reaction Ir(MeCp)(cod)* → Ir(cyclo[CCH2CH2CHCHCH2CH2CH])(MeCp)* + H* on Ir(111) precovered with 3.7 N per nm², 1.61 nm² cell, cod: 1,5-cyclooctadiene | optB88-vdW//rev-vdW-DF2 (remark: the same calculation in rev-vdW-DF2 missed its lab check on clean surfaces' barriers; the clean surface's cell may differ in width; the clean surface's value is doubtful) | TS energy shift, covered minus clean surface, gas-referenced: 0.04 eV
the reaction N2H4* → 2 NH2* on Rh(111) precovered with 1.9 (MeCp) per nm², 1.57 nm² cell | r²SCAN+rVV10//rev-vdW-DF2 (remark: the same calculation in rev-vdW-DF2 missed its lab check on clean surfaces' barriers; the slab's lower magnetic state isn't used; the clean surface's cell may differ in width) | TS energy shift, covered minus clean surface, gas-referenced: 0.43 eV
the reaction Ru(Me-amd)2(CO)2* → Ru(Me-amd)(CO)2* + Me-amd* on Ru(0001) precovered with 15.7 Zn per nm², 1.59 nm² cell, Me-amd: N,N'-dimethylacetamidinate | r²SCAN+rVV10//rev-vdW-DF2 (remark: the same calculation in rev-vdW-DF2 missed its lab check on clean surfaces' barriers; the clean surface was searched harder than the layer; DFT didn't follow the whole path; it binds differently on the clean surface) | TS energy shift, covered minus clean surface, gas-referenced: 4.69 eV
*CH$_3$CH$_2$OH → *CH$_3$CHOH + *H on CO*-precovered Mo(110), 10.7 CO* nm⁻², periodic surface cell of 1.12 square nanometres | optB88-vdW//rev-vdW-DF2 (remark: the same calculation in rev-vdW-DF2 missed its lab check on clean surfaces' barriers; it binds differently on the clean surface) | TS energy shift, covered minus clean surface, gas-referenced: 1.11 eV